{"compound": "carbon", "space_group": "Fd-3m", "system": "cadmium on a lattice site, charge +1, spin 3/2, about Td symmetry, nucleus: C with 4 C at 1.52 to 1.54 Å, 3.66 Å from the atom with the most spin, mean of 12 alike", "method": "r²SCAN on HSE06 geometries", "remark": "in a test radical the isotropic part was over 25% off the all-electron value", "isotropic ¹³C hyperfine coupling a [MHz]": 2.53, "axial ¹³C hyperfine coupling b (A∥ = a + 2b) [MHz]": 0.63}
{"compound": "4H-silicon carbide", "space_group": "P63mc", "system": "platinum incorporated on the silicon sublattice, 4H polytype, charge +1, spin 1/2, on the hexagonal site of Si, about Cs symmetry, nucleus: C with 4 Si at 1.87 to 1.89 Å, 4.77 Å from the atom with the most spin, mean of 2 alike", "method": "r²SCAN on HSE06 geometries", "remark": "in a test radical the isotropic part was over 25% off the all-electron value", "isotropic ¹³C hyperfine coupling a [MHz]": 14.3, "axial ¹³C hyperfine coupling b (A∥ = a + 2b) [MHz]": 2.00}